crystal & space group & functional & average volume per atom [Å3/atom] \\
\hline
Be2ZnSe2Te & I-4m2 & r2SCAN+SOC & 21 \\